When an O atom (neighbours Ga at 1.80 Å (which has 4 O), Zn at 2.06 Å (4 O), In at 2.17 Å (6 O)) in amorphous InGaZnO4 of low density (5.53 g/cm³) (defect-free, quenched sample 1, 1 eV broadening, energy scale calibrated to ZnO's measured peak) is calculated with r2SCAN with half a core hole (remark: not checked against measurements; a learned potential made the glass), the peak cross-section of the O K-edge absorption (1st of 3 peaks) is 1.14 Mb, the peak cross-section of the O K-edge absorption (2nd of 3 peaks) is 0.75 Mb and the peak cross-section of the O K-edge absorption (3rd of 3 peaks) is 0.43 Mb. When an O atom (neighbours Zn at 1.91 Å (which has 4 O), Zn at 1.93 Å (4 O), In at 2.09 Å (6 O)) in amorphous In-Ga-Zn-O (In:Ga:Zn = 1:1:2) (defect-free, melt-quenched sample 3, broadened by 1 eV, energy scale aligned to the experimental peak of ZnO) is calculated with LAK with a full core hole on r2SCAN geometries (remark: not checked against measurements; a learned potential made the glass), the peak cross-section of the O K-edge absorption (1st of 2 peaks) is 1.05 Mb and the peak cross-section of the O K-edge absorption (2nd of 2 peaks) is 0.69 Mb. We ran r2SCAN with half a core hole on an O atom (neighbours In at 2.12 Å (which has 5 O), In at 2.13 Å (5 O), In at 2.21 Å (5 O), In at 2.44 Å (6 O); 1.59 Å from the defect) at an O vacancy (charge +2; the missing O was bonded to 3 In; nearest metals In at 2.3 Å, In at 2.4 Å, In at 2.5 Å, In at 2.8 Å and Ga at 3.7 Å) in a-In-Ga-O (cation ratio In:Ga = 3:1) (broadened by 1 eV, energy scale aligned to the experimental peak of ZnO) (remark: not checked against measurements; a learned potential made the glass) and found that its peak cross-section of the O K-edge absorption (1st of 4 peaks) is 1.42 Mb, its peak cross-section of the O K-edge absorption (2nd of 4 peaks) is 0.73 Mb, its peak cross-section of the O K-edge absorption (3rd of 4 peaks) is 0.66 Mb and its peak cross-section of the O K-edge absorption (4th of 4 peaks) is 0.44 Mb. When an O atom (neighbours Zn at 2.06 Å (which has 4 O), In at 2.14 Å (6 O), In at 2.15 Å (6 O), In at 2.20 Å (5 O)) in amorphous In-Ga-Zn-O (In:Ga:Zn = 4:2:3) (defect-free, melt-quenched sample 1, broadened by 1 eV, energy scale aligned to the experimental peak of ZnO) is calculated with r2SCAN with a full core hole (remark: not checked against measurements; a learned potential made the glass), the peak cross-section of the O K-edge absorption (1st of 4 peaks) is 1.17 Mb, the peak cross-section of the O K-edge absorption (2nd of 4 peaks) is 0.73 Mb, the peak cross-section of the O K-edge absorption (3rd of 4 peaks) is 0.79 Mb and the peak cross-section of the O K-edge absorption (4th of 4 peaks) is 0.47 Mb. When an O atom (of a hydroxyl; neighbours Zn at 2.01 Å (which has 6 O), In at 2.18 Å (5 O), In at 2.36 Å (6 O); H at 0.967 Å; 0.97 Å from the defect) at interstitial H (charge +1; as a hydroxyl; nearest metals Zn at 2.4 Å, In at 2.5 Å, Ga at 2.6 Å, Ga at 2.9 Å and In at 2.9 Å) in amorphous In-Ga-Zn oxide (In:Ga:Zn = 3:1:2) (1 eV broadening, energy scale calibrated to ZnO's measured peak) is calculated with r2SCAN with half a core hole (remark: not checked against measurements; a learned potential made the glass; includes a lasting rearrangement of the glass), the peak cross-section of the O K-edge absorption (1st of 2 peaks) is 0.80 Mb and the peak cross-section of the O K-edge absorption (2nd of 2 peaks) is 1.17 Mb. We ran r2SCAN with half a core hole on an O atom (neighbours Zn at 1.89 Å (which has 4 O), Zn at 1.93 Å (4 O), Zn at 1.95 Å (4 O), Zn at 1.96 Å (4 O)) in a-In-Zn-O (cation ratio In:Zn = 1:3) (defect-free, melt-quenched sample 4, broadened by 1 eV, energy scale aligned to the experimental peak of ZnO) (remark: not checked against measurements; a learned potential made the glass) and found that its peak cross-section of the O K-edge absorption (1st of 4 peaks) is 0.93 Mb, its peak cross-section of the O K-edge absorption (2nd of 4 peaks) is 1.12 Mb, its peak cross-section of the O K-edge absorption (3rd of 4 peaks) is 0.56 Mb and its peak cross-section of the O K-edge absorption (4th of 4 peaks) is 0.53 Mb. When an O atom (neighbours Zn at 1.96 Å (which has 4 O), In at 2.15 Å (5 O), In at 2.16 Å (6 O), In at 2.25 Å (6 O)) in amorphous In-Ga-Zn oxide (In:Ga:Zn = 2:1:2) (defect-free, quenched sample 4, 1 eV broadening, energy scale calibrated to ZnO's measured peak) is calculated with r2SCAN with half a core hole (remark: not checked against measurements; a learned potential made the glass), the peak cross-section of the O K-edge absorption (1st of 2 peaks) is 0.94 Mb and the peak cross-section of the O K-edge absorption (2nd of 2 peaks) is 1.02 Mb. When an O atom (neighbours Zn at 1.99 Å (which has 4 O), In at 2.13 Å (6 O), In at 2.21 Å (5 O), In at 2.31 Å (6 O)) in amorphous In-Ga-Zn-O (In:Ga:Zn = 5:1:3) (defect-free, melt-quenched sample 2, broadened by 1 eV, energy scale aligned to the experimental peak of ZnO) is calculated with LAK with a full core hole on r2SCAN geometries (remark: not checked against measurements; a learned potential made the glass), the peak cross-section of the O K-edge absorption (1st of 2 peaks) is 1.02 Mb and the peak cross-section of the O K-edge absorption (2nd of 2 peaks) is 0.81 Mb. We ran LAK with a full core hole on r2SCAN geometries on an O atom (neighbours Ga at 1.91 Å (which has 5 O), Ga at 1.94 Å (4 O), Zn at 2.04 Å (4 O), In at 2.14 Å (6 O)) in amorphous In-Ga-Zn-O (In:Ga:Zn = 1:2:1) (defect-free, melt-quenched sample 4, broadened by 1 eV, energy scale aligned to the experimental peak of ZnO) (remark: not checked against measurements; a learned potential made the glass) and found that its peak cross-section of the O K-edge absorption (1st of 3 peaks) is 1.25 Mb, its peak cross-section of the O K-edge absorption (2nd of 3 peaks) is 0.43 Mb and its peak cross-section of the O K-edge absorption (3rd of 3 peaks) is 0.42 Mb. When an O atom (neighbours Zn at 2.05 Å (which has 4 O), In at 2.07 Å (6 O), In at 2.12 Å (6 O)) in amorphous In-Ga-Zn-O (In:Ga:Zn = 4:1:1) (defect-free, melt-quenched sample 4, broadened by 1 eV, energy scale aligned to the experimental peak of ZnO) is calculated with r2SCAN with a full core hole (remark: not checked against measurements; a learned potential made the glass), the peak cross-section of the O K-edge absorption (1st of 3 peaks) is 1.36 Mb, the peak cross-section of the O K-edge absorption (2nd of 3 peaks) is 0.54 Mb and the peak cross-section of the O K-edge absorption (3rd of 3 peaks) is 0.49 Mb.